First-principles data

At the PET-OMAD-S (machine-learned potential) level, Sn5S4Te [C2/m] shows a shear modulus (Hill average) of 25.07 GPa, a Young's modulus (Hill average) of 64.88 GPa, a Poisson's ratio (Hill average) of 0.294, a longitudinal speed of sound in a polycrystal of 3.902 km/s, a transverse speed of sound in a polycrystal of 2.108 km/s and an elastic Debye temperature of 239.6 K.
According to PET-OMat-S (machine-learned potential), chalcopyrite Ga₀.₅Al₀.₅As [#122] has a volume of 23.7 Å³ per atom.
At the CHGNet 0.3.0 (machine-learned potential) level, Ba2AuIn3 [Cm] (+3% biaxial strain in the (001) plane) shows a lowest optical phonon at the zone centre (negative if imaginary) of 24.12 cm⁻¹.
At the SevenNet-0 (machine-learned potential) level, Zr2N2Te [P63/mmc] shows a shear modulus (Hill average) of 37.58 GPa, a Young's modulus (Hill average) of 102.5 GPa, an elastic constant C11 of 175.3 GPa, an elastic constant C12 of 121.3 GPa, an elastic constant C13 of 88.85 GPa and an elastic constant C33 of 183.6 GPa.
According to r2SCAN, tetragonal BaMg₃La₂ [#123] has a density of states within about 0.4 eV of the Fermi level of 0.954 states/eV per atom.
At the r2SCAN level, orthorhombic Li₃Ti₃Ir₃Sn₂Si [#44] shows a mean electronic relative permittivity of 17.55 and a long-wavelength refractive index (mean over directions) of 4.189.
At the HISS level, orthorhombic CuSn₄ [#68] (ε_[010] = +2%, uniaxial) shows a density of states within about 0.2 eV of the Fermi level of 0.365 states/eV per atom and a uniaxial stress, positive in tension of 1.732 GPa.
According to HSE06, Sr2Se3 [I41md] (at 3 GPa) (remark: without LO-TO splitting) has a top optical phonon of 274 cm⁻¹.